First-principles data

Within r²SCAN, L12 PtNi3 (space group Pm-3m) (same cell size and shape as PtCu3) is found to have a spin polarisation near the Fermi level of -77.16 % and a maximum site-projected spin moment of 0.893 Bohr magnetons.
Within PBE, potassium lanthanum chromium oxide (KLaCr2O6) (space group P4/mmm) (remark: doubtful) is found to have a spin polarisation near the Fermi level of 99.95 %.
Within PBE, Co4GeAs (space group P-6m2) is found to have a spin polarisation near the Fermi level of -9.60 % and a maximum site-projected spin moment of 0.533 Bohr magnetons.
Fe2CoNi (space group R-3m) was studied in PBEsol (remark: doubtful), where its spin polarisation near the Fermi level equals -39.78 %.
strontium titanium ruthenium oxide (Sr2TiRuO6) (space group P4/mmm) (2 GPa) was studied in PBE (remark: doubtful), where its spin polarisation near the Fermi level equals 21.59 % and its maximum site-projected spin moment equals 0.369 Bohr magnetons.
barium neodymium vanadium oxide (BaNdV2O5) (space group P4/mmm) was studied in PBEsol (remark: doubtful: the cells may be in different spin or electronic states, so their differences needn't come from the stated change), where its spin polarisation near the Fermi level equals 60.13 %.
TiSi2C2Sn (space group P3m1) (at 2 GPa) was studied in PBEsol (remark: doubtful), where its spin polarisation near the Fermi level equals 32.81 %.
Within PBEsol, MnFePt6 intermetallic (space group Fm-3m) (remark: not the ground state; doubtful) is found to have a spin polarisation near the Fermi level of -7.54 %.
titanium aluminum ruthenium oxide (Ti2AlRuO6) (space group R3) was studied in PBEsol, where its spin polarisation near the Fermi level equals 74.71 % and its maximum site-projected spin moment equals 0.350 Bohr magnetons.
Within WC, ScCoO3 (space group P4mm) (at 3 GPa) (remark: doubtful) is found to have a spin polarisation near the Fermi level of -47.43 %.
Within PBE, cadmium copper tungsten oxide (CdCuW2O8) (space group P2) is found to have a spin polarisation near the Fermi level of -72.89 %.
vanadium tin selenide (VSnSe4) (space group P-3m1) (ε_biax = -1.2% in the (0001) plane) was studied in PBE+D3(BJ), where its spin polarisation near the Fermi level equals 66.44 %, its maximum site-projected spin moment equals 1.236 Bohr magnetons, its total energy per atom referenced to zero strain equals 2.274 meV atom⁻¹ and its mean in-plane stress σ∥ (positive = tensile) equals -1.429 GPa.